Computed values

- a vacancy of O at the 180° domain wall on (100) in polar orthorhombic (Pca21) HfO2, with the tetragonal pattern kept and the polar layers in register, charge +1, defect at (0.25, 0.75, 0.25) of the non-polar parent's cell, 3-fold O site, one defect per 51 Å² of wall, wall moving with oxygen staying in its cation tetrahedron: r2SCAN on r2SCAN+rVV10 geometries (remark: not checked against measurements; the wall slides freely from some places; the fixed cell favours places midway through a step; depends on the cell's width; uncorrected for its images' field, which can attract the wall) barrier for the wall to step through the defect (easier direction) 0.099 eV, barrier for the wall to step through the defect (harder direction) 0.100 eV, highest overall climb for the wall to pass the defect (easier direction) 0.532 eV, highest overall climb for the wall to pass the defect (harder direction) 0.537 eV
- In_Zn at the 180° domain wall parallel to (21-30) in hexagonal wurtzite ZnO, IDB* inversion domain boundary, kinks every 2½ unit cells, wall step by motion of these kinks, defect charge +1, 1 defect per 89 Å² of wall: r2SCAN+rVV10 (remark: not checked against measurements; uncorrected for its images' field, which can attract the wall) barrier for the wall to step through the defect (easier direction) 0.236 eV, barrier for the wall to step through the defect (harder direction) 0.237 eV, highest overall climb for the wall to pass the defect (easier direction) 0.525 eV, highest overall climb for the wall to pass the defect (harder direction) 0.530 eV
- substitutional N_O defect at the (010) 180° domain wall of Pca2_1 Hf0.5Zr0.5O2, with the tetragonal pattern kept and the polar layers in register, cations ordered in planes that alternate along c, at -2% biaxial strain across the polar axis, charge -1, defect at (0.25, 0.75, 0.25) of the non-polar parent's cell, 3-fold O site, one defect per 53 Å² of wall, wall moving with oxygen staying in its cation tetrahedron: r2SCAN+rVV10 (remark: not checked against measurements; uncorrected for its images' field, which can attract the wall) barrier for the wall to step through the defect (easier direction) 0.009 eV, highest overall climb for the wall to pass the defect (easier direction) 0.577 eV, highest overall climb for the wall to pass the defect (harder direction) 0.609 eV
- V_O point defect at the 180° DW on (010) in o-Hf0.5Zr0.5O2 (Pca2_1), cations ordered in alternating (001) layers, wall conserving the tetragonal pattern and polar-layer registry, q = 0 defect on a 3-coordinate O site, (0.25, 0.75, 0.25) in the paraelectric parent cell, one per 53 Å² of wall, switching path with O inside its cation tetrahedron throughout: LDA on r2SCAN+rVV10 geometries (remark: not checked against measurements; may be far too low, as this method favours a form midway through the step) barrier for the wall to step through the defect (easier direction) 0.031 eV, barrier for the wall to step through the defect (harder direction) 0.037 eV, barrier for the same area of wall without the defect 0.080 eV